DFT results

| Crystal | System | Functional | Remark | Thermochemical threshold energy at 0 K [eV] |
|---|---|---|---|---|
| gas-phase dissociative ionization e⁻ + Mo(iPrCp)H → Mo(iPrCp) + H⁺ + 2 e⁻ | - | ωB97M-V//ωB97X-D3(BJ) | not checked against measurements; a ground state's spin is unsure | 16.65 |
| ion-pair process e⁻ + RhI(CO)$_{3}$ → [RhI(CO)$_{2}$]⁻ + [CO]⁺ + e⁻ (gas phase) | - | r2SCAN-D4//ωB97X-D3(BJ) | not checked against measurements | 12.88 |
| gas-phase ion-pair formation e⁻ + SiH3(CH2SiMe3) → SiH2(CH2SiMe3)⁺ (rearranged) + H⁻ + e⁻ | - | B2GP-PLYP-D3(BJ)//ωB97X-D3(BJ) | not checked against measurements | 9.38 |
| reaction C$_{2}$F$_{3}$Cl(g) + e⁻ → CFCl⁻(g) + CF$_{2}$(g) | parent molecule: chlorotrifluoroethylene | CCSD(T)//ωB97X-D3(BJ) | not checked against measurements | 2.44 |
| gas-phase dissociative ionization e⁻ + Mg(OH)(OtBu) → Mg(OH) + OtBu⁺ (rearranged) + 2 e⁻ | - | ωB97M-V//ωB97X-D3(BJ) | not checked against measurements | 9.99 |
| gas-phase dissociative ionization e⁻ + Mg(OH)(OEt) → Mg(OH) + OEt⁺ (rearranged) + 2 e⁻ | - | B2GP-PLYP-D3(BJ)//ωB97X-D3(BJ) | not checked against measurements | 10.32 |
| gas-phase dissociative electron capture by [CuCl(thf)] producing [CuCl]⁻ and neutral tetrahydrofuran | thf: tetrahydrofuran | PBE0-D3(BJ)//ωB97X-D3(BJ) | not checked against measurements | 0.01 |
| gas-phase dissociative ionization e⁻ + SnMeI → SnMe⁺ + I + 2 e⁻ | - | ωB97M-V//ωB97X-D3(BJ) | not checked against measurements | 9.43 |